Calculated properties

hexagonal boron nitride, nearest-neighbor V(B)–Be(B) pair, at the measured lattice, charge -1, spin 1/2, about C1 symmetry, nucleus: Be with 3 N at 1.58 to 1.75 Å, part of the defect, 2.77 Å from the atom with the most spin; r²SCAN on HSE06 geometries; ⁹Be Fermi contact parameter 0.00 MHz; dipolar hyperfine coupling constant T of ⁹Be (A∥ = a_iso + 2T) -0.44 MHz; beryllium-9 nuclear quadrupole coupling constant (NQCC) 1.89 MHz; spin density integrated over the atom's Voronoi cell 0.000 electrons
beta-Ga2O3 (C2/m), Be on Ga's site next to Mg on Ga's site, charge -1, spin 1/2, on the Ga site with 4 O at a mean 1.84 Å and the Ga site with 6 O at a mean 2.00 Å, about C1 symmetry, nucleus: Be with 4 O at 1.63 to 1.73 Å, part of the defect, 1.73 Å from the atom with the most spin; r²SCAN on HSE06 geometries; ⁹Be Fermi contact parameter 3.65 MHz; dipolar hyperfine coupling constant T of ⁹Be (A∥ = a_iso + 2T) -1.09 MHz; beryllium-9 nuclear quadrupole coupling constant (NQCC) 0.66 MHz; spin density integrated over the atom's Voronoi cell -0.009 electrons
wurtzite gallium(III) nitride, nearest-neighbor V(Ga)–Be(Ga) pair, charge -1, spin 3/2, about C1 symmetry, nucleus: Be with 4 N at 1.76 to 1.82 Å, part of the defect, 1.76 Å from the atom with the most spin; DD-PBE0 on HSE06 geometries; ⁹Be Fermi contact parameter 1.42 MHz; dipolar hyperfine coupling constant T of ⁹Be (A∥ = a_iso + 2T) -0.38 MHz; beryllium-9 nuclear quadrupole coupling constant (NQCC) -0.14 MHz; spin density integrated over the atom's Voronoi cell -0.004 electrons
wurtzite AlN (P63mc), Be on Al's site next to Ti on Al's site, charge +1, spin 1/2, about Cs symmetry, nucleus: Be with 3 N at 1.70 to 1.78 Å, part of the defect, 2.56 Å from the atom with the most spin; DD-PBE0 on HSE06 geometries; ⁹Be Fermi contact parameter 1.77 MHz; dipolar hyperfine coupling constant T of ⁹Be (A∥ = a_iso + 2T) -0.64 MHz; beryllium-9 nuclear quadrupole coupling constant (NQCC) 1.95 MHz; spin density integrated over the atom's Voronoi cell 0.010 electrons
c-elemental silicon, Be(i), charge +1, spin 1/2, about D3d symmetry, nucleus: Be with 6 Si at 2.29 to 2.30 Å, part of the defect and with the most spin; PBEsol on HSE06 geometries; ⁹Be Fermi contact parameter -8.64 MHz; dipolar hyperfine coupling constant T of ⁹Be (A∥ = a_iso + 2T) -2.96 MHz; beryllium-9 nuclear quadrupole coupling constant (NQCC) 0.49 MHz; spin density integrated over the atom's Voronoi cell 0.269 electrons
4H-SiC (P63mc), B on C's site next to Be on Si's site, 4H polytype, charge 0, spin 1/2, on the hexagonal site of Si and the quasi-cubic site of C, about Cs symmetry, nucleus: Be with 3 C at 1.77 to 1.82 Å, part of the defect, 2.44 Å from the atom with the most spin; HSE06 (remark: this charge is never the stable one; probably depends on the cell's size); ⁹Be Fermi contact parameter 1.93 MHz; dipolar hyperfine coupling constant T of ⁹Be (A∥ = a_iso + 2T) -0.67 MHz; beryllium-9 nuclear quadrupole coupling constant (NQCC) 2.07 MHz; asymmetry parameter of the electric-field-gradient (EFG) tensor 0.27; spin density integrated over the atom's Voronoi cell 0.014 electrons; N_s↑ − N_s↓ in the atom's PAW sphere -0.001 electrons